RuAl in Pm-3m, H atom adsorption on the (110) surface, surface: vicinal (5 4 -1), unreconstructed, step direction: [1-11], terrace width: 10.9 Å, coverage: 1 H per 10.3 Å of step, site: terrace center, Ru neighbors: 2 (terrace) by GGA-PBEsol (remark: converged only to about 0.04 eV) → work function shift with respect to the clean surface, the lower of 2 distinct values -0.02 eV, Δφ relative to the clean surface, maximum of its 2 distinct values -0.01 eV
SiO2 on Si(110), Si atom (bonded to 1 F at 1.60 Å and 3 Si at 2.34 to 2.36 Å; bonded to the added F; 0.8 Å into the Si from the interface) at a Si dangling bond (backed by three Si, a centre of the Pb family) with added F (charge 0; 0.1 Å into the Si from the interface) in a stack by PBEsol ΔSCF on HSE06 geometries (remark: atoms' shifts narrowly missed their lab check; one small model of the interface; the frozen core made Si's shifts 12% too large in test molecules) → defect-induced shift in the Si 2p binding energy of the same atom 0.93 eV, initial-state term of ΔE_B(Si 2p) relative to the same atom in the defect-free model 0.83 eV, screening part of the defect-induced Si 2p core-level shift (same atom, with vs. without the defect) 0.10 eV
the gas-phase protolysis SiH(N(CH3)2)3 + HCOOH → Si(N(CH3)2)3(OCHO) + H2 by ωB97X-D3(BJ) → ΔS of reaction at 1 bar and 298 K -49.4 J/(mol K), ΔZPE of reaction -17.8 kJ/mol
Si–O bond cleavage in SiF3-OGa(OH)2(H2O) (gallium silicate cluster model) by HF2⁻ in aqueous solution, 3 extra explicit H2O, [etchant] = 1 M, associative pathway by r2SCAN-D4/SMD//B3LYP-D4 (remark: this method missed its lab check; the change with temperature is unreliable; the metal has fewer neighbors than in many solids, so may react far more easily than its film; the metal may hold too few waters; forms with a further bridge, which can be much lower, were left out) → common logarithm of the transition-state theory (TST) rate per bond per second in 1 molar etchant at 80 °C 5.7
amorphous Ga-Zn-O with Ga:Zn = 1:2, O atom (bonded to 2 Ga and 2 Zn; 3.90 Å from the defect) at an O vacancy holding two H (charge +2; as one H on metal and a hydroxyl; the missing O was bonded to 2 Ga and 1 Zn; nearest metals Ga at 1.9 Å, Ga at 1.9 Å, Ga at 2.9 Å, Zn at 3.0 Å and Zn at 3.3 Å) by HSE06 on r2SCAN geometries (remark: such values missed their lab check; a learned potential made the glass) → C_Q (e²qQ/h) of ¹⁷O 3.83 MHz
amorphous 1:3:2 indium-gallium-zinc oxide, O atom (bonded to 2 Ga and 1 Zn; 3.93 Å from the defect) at an O vacancy holding one H (charge -1; as H on metal; the missing O was bonded to 2 Ga and 1 Zn; nearest metals Ga at 1.6 Å, Zn at 1.7 Å, Ga at 1.9 Å, Ga at 2.9 Å and Zn at 3.4 Å) by r²SCAN (remark: not checked against measurements; a learned potential made the glass; it may ionize in a larger cell; metals trap two of the electrons, and in HSE06 such forms are almost never as stable as charge +1; without the cell's charged background, about 0.2 eV higher per unit of positive charge; with the core hole its sign may differ) → O 1s binding energy shift without final-state effects, relative to the O average in the defect-free film 0.49 eV, O 1s binding energy shift in the initial-state approximation, relative to the same atom without the defect 0.00 eV
C-type Y2O3, point defect V_Y, on Y bonded to 6 O at 2.28 Å on average, magnetization 1 μB per cell at charge 0 and 0 μB per cell at charge -1 by HSE (remark: one charge is never the lowest (negative U)) → mass-weighted structural difference ΔQ = (Σ m_i ΔR_i²)^½ between charge states 0 and -1 2.93 amu^½ Å, largest atom displacement on changing charge state, 0/-1 0.14 Å
Mo in Im-3m, periodically ordered alloy containing 1 Mn_Mo per 16 Mo lattice sites, uncharged Mo15Mn ordered cell, symmetry Pm-3m, pulled along [100] under uniaxial stress by GGA-PBEsol (remark: may be of another magnetic state) → σ_true (tension, ε = 12.5%) 26.8 GPa, σ_true (tension, ε = 13.8%) 26.1 GPa, σ_true (tension, ε = 15%) 24.6 GPa
monoclinic HfO2 in P21/c, Sn on Hf's site next to Ti on Hf's site, charge -1, spin 1/2, about C1 symmetry, nucleus: Sn with 6 O at 2.02 to 2.20 Å, part of the defect, 3.18 Å from the atom with the most spin by PBEsol on HSE06 geometries → Voronoi spin population of the atom 0.027 electrons
short-circuited NiAl/KNbO3/NiAl (001) heterostructure with Ni-terminated NiAl and with KNbO3 in the tetragonal P4mm phase, 16 cation planes thick, ending in NbO2 below and KO above, CsCl-type NiAl strained to fit the film, abrupt single-domain model, polarized toward the top interface, reached by spontaneous reversal from the opposite polarity by r2SCAN+rVV10 (remark: not checked against measurements; sensitive to the k-mesh; carriers spilled into the film in r2SCAN+rVV10, so barriers and fields reflect a pinned band edge, not the interface) → electric displacement field at the center of the film 35.6 μC cm⁻²
amorphous 1:3:6 indium-gallium-zinc oxide, O atom (bonded to 1 In and 3 Zn; 2.56 Å from the defect) at an O vacancy (charge +2; the missing O was bonded to 1 Ga and 3 Zn; nearest metals Zn at 2.3 Å, Zn at 2.5 Å, Zn at 2.6 Å, Ga at 2.8 Å and Zn at 3.2 Å) by LAK on r2SCAN geometries (remark: such values missed their lab check; a learned potential made the glass; includes a lasting rearrangement of the glass) → C_Q (e²qQ/h) of ¹⁷O -1.55 MHz
SiHCl3 adsorbed on Br-precovered (6.5 nm⁻²) Si-terminated NbSi2(10-12), A = 1.53 nm² by r2SCAN+rVV10//rev-vdW-DF2 (remark: the same calculation in rev-vdW-DF2 missed its lab check on clean surfaces; the surface itself rearranges; an adsorbed state may be short-lived) → weakening of adsorption relative to the clean surface (positive if weaker) 0.03 eV
Ge_2Si≡Ge• near SiO2 on relaxed Si0.25Ge0.75(001), 0.5 Å into the Si0.25Ge0.75 from interface 2, total charge -1, reaction: Ge-H + H in a bond of the channel → bare Ge + H2 by HISS (remark: one path at one site in one model; the bonds that change differ from those named; the products have a lower arrangement; the same calculation in HSE06 missed its lab check) → activation energy of the reverse reaction 0.45 eV, ΔE = E_final − E_initial 0.86 eV
bare Pt(111), As atom (bonded to 3 Pt of the surface) of reacted AsH3 (split into As (on Pt) and 3 × H (on Pt)), coverage 0.94 per nm² by r2SCAN on r2SCAN+rVV10 geometries (remark: other products may be lower) → net Bader charge of the arsenic atom in the ground state 0.53 e, net Bader charge of the core-ionized arsenic atom, core-hole charge included 0.14 e, gain in QTAIM electron population of the adsorbate due to the core hole (exaggerates the charge transfer) 1.38
amorphous 2:1:3 indium-gallium-zinc oxide, O atom (bonded to 2 In and 2 Zn; 3.54 Å from the defect) at interstitial H (charge +1; as a hydroxyl; nearest metals In at 2.4 Å, Zn at 2.4 Å, Zn at 2.5 Å, Zn at 2.6 Å and Zn at 2.7 Å) by r²SCAN (remark: not checked against measurements; a learned potential made the glass; without the cell's charged background, about 0.2 eV higher per unit of positive charge; with the core hole its sign may differ) → O 1s binding energy shift without final-state effects, relative to the O average in the defect-free film -0.07 eV, O 1s binding energy shift in the initial-state approximation, relative to the same atom without the defect -0.05 eV
β-Si3N4(0001) with 6.0 Si-H and 6.0 NH per nm², etch step (*N)2(*NH)SiH + HF(g) + NH3(g) → (*N)2SiHF···*NH2 + NH3(g) (HF adding across the Si-N back bond (to *NH), with NH3 as the proton's relay), 1.50 nm² cell by RPBE//r2SCAN+rVV10 (remark: r2SCAN+rVV10 missed its lab check on barriers) → activation energy from the adsorbed state 1.56 eV, saddle-point energy relative to the separated-reactant asymptote 1.00 eV, reverse barrier from the adsorbed products 0.29 eV, overall activation energy (maximum energy rise from any state to any later state, desorption included) 1.56 eV